Simulation summary

Within DFT-r2SCAN, ZrN (space group Fm$\bar{3}$m) (tensile axis [111], superimposed isotropic tension held at 2 GPa, remaining stresses relaxed, with the hydrostatically expanded crystal as the stress and strain reference) (remark: past the first instability in r2SCAN) is found to have a d$_{min}$(Zr–N) at peak stress (neighbor pairs of the unstrained lattice) of 2.61 angstrom and a maximum Zr–N bond length at peak stress (bonds as defined in the unstrained crystal) of 2.61 angstrom. the reaction Mo(N(CH3)2)4* + H* → Mo(N(CH3)2)3* + HN(CH3)2* on Si-terminated tetragonal MoSi2(112) precovered with 4.8 H per nm² (slab cell with a surface area of 1.65 nm²) was studied in RPBE//rev-vdW-DF2 (remark: the barrier may be too low, as DFT didn't follow the whole path; DFT didn't follow the whole path), where its activation barrier with respect to the separately adsorbed reactants equals 1.49 eV. F⁻-assisted aqueous-phase H$_2$O$_2$ oxidation of Si-H in Si(OH)$_3$-H (3 more explicit waters, c(etchant) = 1 mol/L, etchant preassembled, oxidation in multiple steps) was studied in ωB97M-V/C-PCM//B3LYP-D4 (remark: this method missed its lab check; probably too high, as this functional overestimates saddles with a long O-O bond), where its activation free energy at 25 °C (largest rise from the reactants or any earlier minimum) equals 96.0 kJ mol⁻¹ and its per-bond log10 TST rate (rate in s⁻¹) for 1 M preassociated etchant at T = 25 °C equals -4.0. The band of the antisymmetric Ga-N stretch of N bonded to three Ga and Hf (mixed with the skeletal bend at Ga bonded to four N; the 3rd highest in wavenumber of 3 such; 3 modes per cell) at the reacting site after the step Hf(NMe2)4 → Hf(NMe2)3* + NMe2* on adsorbate-free GaN(10$\bar{1}$0) (1.0 nm² per periodic cell) was studied in rev-vdW-DF2 (remark: not checked against measurements; the product may have lower forms), where its IR intensity per cell with the field normal to the surface equals 3.9 km/mol. An O atom (bonded to 2 Si at 1.64 to 1.65 Å with an angle of 136°; 3.5 Å from the defect's centre; 0.2 Å into the amorphous SiO2 from the interface) at a Si dangling bond (backed by three Si, a centre of the Pb family) (charge -1; 0.8 Å into the Si from the interface) in a stack of SiO$_2$/Si(001) was studied in r2SCAN ΔSCF on HSE06 geometries (remark: atoms' shifts narrowly missed their lab check; one small model of the interface), where its O 1s binding energy shift relative to the average inside the defect-free amorphous SiO$_2$ equals -1.67 eV. Within r2SCAN+rVV10, the band of the rock of SiH2 bonded to two O (mixed with the skeletal bend at SiH2 bonded to two O; one mode per cell) at the reacting site after the step O-H* + O-SiH2(NHtBu)* → (O)2SiH2* + tBuNH2 (earlier: SiH2(NHtBu)2 binds at O-H and loses NHtBu as tBuNH2) on amorphous InGaZnO$_4$ surface model (OH coverage = 6.9 nm⁻²) (1.2 nm² per periodic cell) (remark: not checked against measurements; one small patch, and a learned potential made the glass; the product may have lower forms) is found to have an IR intensity per cell with the field normal to the surface of 27 km/mol. Within rev-vdW-DF2, SiCl$_4$* scission to SiCl$_3$* + Cl* on Si-terminated RhSi (011) (MnP structure type, axis convention b < a < c) precovered by 20.2 Rh nm⁻² (slab cell with a surface area of 1.58 nm²) (remark: this method missed its lab check on clean surfaces' barriers; the saddle is mainly another motion than the bond's breaking) is found to have a barrier height from the adsorbed reactant to the transition state of 0.14 eV and a TS energy vs. gas-phase reactant of -0.68 eV. Si-for-Ti substitution at one site 2.2 Å below the TiN(100) surface was studied in r2SCAN+rVV10 on rescaled rev-vdW-DF2 geometries (remark: the same calculation in rev-vdW-DF2 missed its lab check on pure metals; run without spin, though it may be magnetic), where its reaction energy ΔE for host + Si(s) → Si-substituted host + Ti(s) equals 4.26 eV. An O atom (neighbours Zn at 1.95 Å (which has 4 O), Zn at 1.95 Å (4 O), In at 2.08 Å (6 O), In at 2.53 Å (5 O); 2.95 Å from the defect) at an O vacancy holding one H (charge -1; as H on metal; the missing O was bonded to 1 In and 2 Zn; nearest metals Zn at 1.7 Å, Zn at 1.9 Å, In at 2.1 Å, Zn at 3.3 Å and Zn at 3.5 Å) in amorphous indium-zinc oxide (1:1 In:Zn) was studied in HSE06 ΔSCF on r2SCAN geometries (remark: not checked against measurements; a learned potential made the glass; it may ionize in a larger cell; metals trap two of the electrons, and in HSE06 such forms are almost never as stable as charge +1; without the cell's charged background, about 0.2 eV higher per unit of positive charge), where its core-electron binding energy shift ΔCEBE of O 1s from the O mean in the defect-free film equals -0.03 eV. B on C's site next to interstitial F in 4H-SiC (space group P63mc) (4H polytype, charge +4, Cs symmetry, atom: the defect's F, with 2 Si as neighbours) was studied in DFT-r2SCAN, where its Einstein frequency along the stiffest axis (all other atoms fixed) equals 464 1/cm, its Einstein wavenumber along the intermediate principal axis (all other atoms fixed) equals 271 1/cm and its lowest principal Einstein frequency of the atom with the rest of the lattice held fixed equals 258 1/cm. Within G0W0@ωB97X-D3(BJ)//ωB97X-D3(BJ), gaseous OsMe4 (name: tetramethylosmium) (remark: not checked against measurements) is found to have an IE of occupied level 1, numbered from the top with degenerate levels merged of 7.2 eV, an IE of occupied level 2, numbered from the top with degenerate levels merged of 10.8 eV, an IE of occupied level 3, numbered from the top with degenerate levels merged of 11.5 eV, an IE of occupied level 4, numbered from the top with degenerate levels merged of 13.5 eV, an IE of occupied level 5, numbered from the top with degenerate levels merged of 14.1 eV and an IE of occupied level 6, numbered from the top with degenerate levels merged of 21.7 eV. A Zn atom (neighbours O at 1.94, 2.04 and 2.05 Å; H at 1.61 Å; nearest metal Zn at 3.05 Å; 1.61 Å from the defect) at two interstitial H from a split H2 (charge 0; as one H on metal and a hydroxyl; the metals nearest to either H are Zn at 1.6 Å, Zn at 2.4 Å, Zn at 2.4 Å, Zn at 2.5 Å and In at 2.6 Å) in amorphous indium-zinc oxide (1:2 In:Zn) was studied in DFT-r2SCAN (remark: such values missed their lab check; a learned potential made the glass), where its ⁶⁷Zn quadrupole coupling constant (C_Q) equals -17.7 MHz and its electric field gradient asymmetry parameter equals 0.66. the vapor-phase elimination of atomic Cl from SiCl$_3$(OAc) to give SiCl$_2$(OAc) was studied in CCSD(T)//ωB97X-D3(BJ) (remark: not checked against measurements), where its bond strength (BDE, 0 K) equals 4.78 eV. Within RPBE//rev-vdW-DF2, CH$_3$CH(CH$_3$)OH(ads) → CH$_3$C(CH$_3$)OH(ads) + H(ads) on MeCp-covered Ru(0001) (1.9 MeCp/nm²) (slab cell with a surface area of 1.59 nm²) (remark: any barrier to entering the layer is left out) is found to have a TS energy vs. gas-phase reactant of 1.51 eV. Na$_{\mathrm{Ge}}$ in Ge (1E20 defects/cm3 of charge -3, Na shifted off its lattice site (interstitial-like, adjacent vacancy), phonon scattering by carriers not included) was studied in HSE06 (partly with r2SCAN force constants) + T-matrix and Boltzmann transport (remark: the same calculation in r2SCAN missed its lab check on dopants that give free carriers; from a small supercell, whose images affect the defect strongly; rough, as an atom is too loosely held to be harmonic), where its ⟨τ$_{ph}$-def⁻¹⟩ at 0.5 THz equals 0.23 ns⁻¹, its ⟨τ$_{ph}$-def⁻¹⟩ at 1 THz equals 4.9 ns⁻¹, its ⟨τ$_{ph}$-def⁻¹⟩ at 1.5 THz equals 62 ns⁻¹, its ⟨τ$_{ph}$-def⁻¹⟩ at 2 THz equals 150 ns⁻¹, its ⟨τ$_{ph}$-def⁻¹⟩ at 3 THz equals 96 ns⁻¹ and its ⟨τ$_{ph}$-def⁻¹⟩ at 4 THz equals 79 ns⁻¹. An O atom (bonded to 2 In, 1 Ga and 1 Zn; 2.93 Å from the defect) at an O vacancy (charge 0; the missing O was bonded to 2 In, 1 Ga and 1 Zn; nearest metals In at 1.8 Å, Zn at 1.9 Å, In at 2.3 Å, Zn at 3.2 Å and Ga at 3.2 Å) in a-InGaZnO (In:Ga:Zn = 1:3:2) was studied in HSE06 on r2SCAN geometries (remark: such values missed their lab check; a learned potential made the glass; includes a lasting rearrangement of the glass), where its electric quadrupole coupling constant C_Q of the O-17 nucleus equals 2.57 MHz. Within collision-limit rate theory on PBE0-D3(BJ)//ωB97X-D3(BJ), gas-phase ligand exchange between CuI and SiH(CH$_3$)$_3$ to form CuH and SiI(CH$_3$)$_3$ (remark: not checked against measurements; no saddle was found, and the real rate may be far lower) is found to have an upper limit to log₁₀ k at 100 °C (high-pressure limit, k in cm³ molecule⁻¹ s⁻¹) of -18.5, an upper limit to log₁₀ k at 200 °C (high-pressure limit, k in cm³ molecule⁻¹ s⁻¹) of -16.7, an upper limit to log₁₀ k at 300 °C (high-pressure limit, k in cm³ molecule⁻¹ s⁻¹) of -15.4 and an upper limit to log₁₀ k at 400 °C (high-pressure limit, k in cm³ molecule⁻¹ s⁻¹) of -14.6. The removal of one surface atom as H2O(g) on α-cristobalite SiO$_2$(101) surface, reconstructed and NH$_2$-decorated, after 3.7 HF/nm² have adsorbed (1.63 nm² slab cell) was studied in rev-vdW-DF2//r2SCAN+rVV10 (remark: not checked against measurements; an upper bound; the surface is metastable, as it has a lower form), where its minimum removal energy over the sites sampled, any ligands coming from the surface equals 1.48 eV. Within r2SCAN on PBEsol geometries, randomly placed Ga atoms on Al sites in NiAl (space group Pm-3m) (25.0 per 100 lattice sites, or 50% of the Al sites) is found to have an approximate Ni share of the projected DOS at the Fermi level of 84 %, an approximate Al share of the projected DOS at the Fermi level of 4 % and an approximate Ga share of the projected DOS at the Fermi level of 12 %. Br$_{\mathrm{i}}$ in CoSi (space group P2$_1$3) (lowest-energy site, Br coordinated by 3 Co and 3 Si, host Co atoms pushed off their lattice sites, referenced to Br$_2$ gas) was studied in PBEsol on rescaled r2SCAN geometries (remark: not checked against measurements; the small cell strains the interstitial, raising its energy), where its E$_{sol}$ (no ZPE) equals 10.23 eV and its zero-point-corrected dissolution energy (zero-point term from r²SCAN) equals 10.27 eV. Within r2SCAN on HSE06 geometries, N on O's site next to interstitial Li in beta-Ga2O3 (space group C2/m) (charge +1, spin 1/2, on the O site with 3 Ga at a mean 1.87 Å, about C1 symmetry, nucleus: Ga with 3 O at 1.83 to 1.86 Å and 1 N at 1.89 Å, 1.89 Å from the atom with the most spin) (remark: the isotropic part lacks core polarization; in a test radical the isotropic part was over 25% off the all-electron value) is found to have an isotropic hyperfine parameter a(⁶⁹Ga) of -132 MHz and an axial hyperfine coupling constant b of ⁶⁹Ga (with A∥ = a + 2b) of 3.15 MHz. Within ωB97M-V/SMD//B3LYP-D4, Hf–O bond cleavage of the Hf(OH)$_3$–OZr(OH)$_3$ cluster (a doped/mixed HfO$_2$ model) by H$_2$O$_2$ in water, O–O bond retained (microsolvated by 3 extra waters, 1 mol/L etchant, metal binds the entering ligand first) (remark: this method missed its lab check; includes the metal's uptake of water; the metal may hold too few waters; forms with a further bridge, which can be much lower, were left out) is found to have a Gibbs free energy of TS4 (Hf–O cleavage and H transfer) relative to the separated reactants at 25 °C of -56.1 kJ mol⁻¹ and a relative free energy of the product complex (PC) at 25 °C, with the sum of the isolated reactants set to zero of -76.8 kJ mol⁻¹. Within harmonic transition-state theory on RPBE//rev-vdW-DF2, dissociation of adsorbed Rh(cyclo[CCHCHCHCH])(CO)$_2$ into Rh(CO)$_2$* and cyclo[CCHCHCHCH]* on Rh(211) (remark: an adsorbate's ring lies on the surface, and has nearly left its metal; the saddle has no imaginary mode on a rigid slab; the barrier may be too low, as DFT didn't follow the whole path) is found to have a log10 of the forward rate constant in s⁻¹ at 200 °C of 4.3, a log10 of the forward rate constant in s⁻¹ at 300 °C of 5.8 and a log10 of the forward rate constant in s⁻¹ at 400 °C of 6.8. Within DD-PBE0 on HSE06 geometries, a nearest-neighbor Nb$_{\mathrm{Hf}}$–Zr$_{\mathrm{Hf}}$ pair in m-HfO$_2$ (charge 0, spin 1/2, about C1 symmetry, nucleus: Hf with 7 O at 2.05 to 2.25 Å, 3.45 Å from the atom with the most spin) is found to have a net spin within the atom's Voronoi cell of 0.004 electrons. Within r2SCAN+rVV10, cubic rocksalt (B1) GaN with zinc and tin substituting 12.5% and 12.5% of the cations, respectively (unstressed, disorder represented by a single Ga$_{36}$Zn$_6$Sn$_6$N$_{48}$ quasirandom cell) is found to have an effective coordination number around Ga of 5.9, a mean bond length of gallium atoms of 2.116 angstrom, an effective coordination number around Sn of 6.0, a mean bond length of tin atoms of 2.161 angstrom, an effective coordination number around Zn of 5.8 and a mean bond length of zinc atoms of 2.201 angstrom. Within PBEsol on HSE06 geometries, Pd$_{\mathrm{Sn}}$ in tetragonal rutile SnO$_2$ (-1 charge state, S = 1/2, approximate C2h symmetry) is found to have a combined contribution of all oxygen atoms to the net spin magnetisation of 0.41 electrons, a combined contribution of all palladium atoms to the net spin magnetisation of 0.52 electrons and a combined contribution of all tin atoms to the net spin magnetisation of 0.06 electrons. Within r2SCAN+rVV10, the etch step CH3Cl(g) → CH3 (on 1 O) + Cl (on 1 Al) (CH3Cl breaking its C-Cl bond) on bare α-Al2O3(1-102) (1.22 nm² cell) (remark: charges from the smooth valence density) is found to have a Bader charge of the reacting Al atom at the transition state of 2.50 e, a Bader charge of the reacting O atom at the transition state of -1.50 e, a Bader charge of the reacting C atom at the transition state of -0.01 e and a Bader charge of the reacting Cl atom at the transition state of -0.62 e. Within r2SCAN on r2SCAN+rVV10 geometries, an O atom (in C6H14O3V; bonded to C and V; one of 2 alike) of the adsorbed product of the step Si-H* + VO(OiPr)3 → Si-VO(OiPr)2* + iPrOH on Si(100)-(2×1) with two H atoms per dimer, one at each end (coverage 0.85 × 10¹⁴ cm⁻²) (remark: the product may have lower forms; less sure, as electrons probably drifted into a level that the hole pulls down) is found to have a Q$_{Bader}$ of O (final state, incl. core-hole charge) of -0.67 e and a Bader electrons gained by the adsorbate upon core-hole creation (overestimates the charge transfer) of 0.37. Within r2SCAN+rVV10//rev-vdW-DF2, the reaction SiH3N(CH3)2* → SiH2N(CH3)2* + H* on Si-terminated NbSi2(10-12) precovered with 5.2 I per nm² (1.53 nm² cell) (remark: the same calculation in rev-vdW-DF2 missed its lab check on clean surfaces' barriers; an adsorbed state may be short-lived; the surface itself rearranges; the layer rearranges into a higher form than its reference, and a lower one may exist; no saddle, as the path falls straight to the products) is found to have a barrier along the proposed path, relative to the adsorbed reactant of 0.20 eV. Within PBEsol ΔSCF on r2SCAN+rVV10 geometries, a surface Si atom (bonded to O, Si and Ge, and to O of the adsorbate; 1.4 Å below the adsorbate-free surface's top heavy atom) beside reacted hexafluoroacetylacetone (enol) (inserted into a surface Ge-Si bond) on Si$_{0.5}$Ge$_{0.5}$(100) passivated with OH on the Si end and H on the Ge end of every dimer, switching sides from one dimer to the next in the row (coverage 0.82 × 10¹⁴ cm⁻²) (remark: its lab check passed, but had no case like this; one random arrangement of the alloy; other products may be lower) is found to have a BE(Si 2p3/2) relative to E$_{vac}$ of the surface prior to adsorption (single-line experimental calibration) of 105.34 eV and a Si 2p3/2 relative binding energy (substrate line set to zero) of 1.58 eV. Substitutional vanadium on the Hf site in hafnon (HfSiO$_4$) (total magnetic moment 1 μB for q = 0 and 2 μB for q = -1) was studied in DD-r2SCAN (remark: the carrier changes its orbital on the way; from an extrapolated curve; such barriers missed their lab check, and real ones can be far lower), where its classical hole trapping barrier from configuration-coordinate potential energy curves, defect charge -1 before capture equals 0.86 eV. Within r2SCAN+rVV10, the reaction GaMe3 → GaMe2* + Me* (dissociative adsorption) on clean Co(0001) (in-plane supercell area 0.84 nm²) (remark: not checked against measurements) is found to have an adsorption energy before reaction, E(adsorbed) − E(separated) of -1.21 eV, a ΔE$_{rxn}$ from the separated reactants to the product of -2.00 eV and an energy change from the separated reactants to the product, at the best site located of -2.12 eV.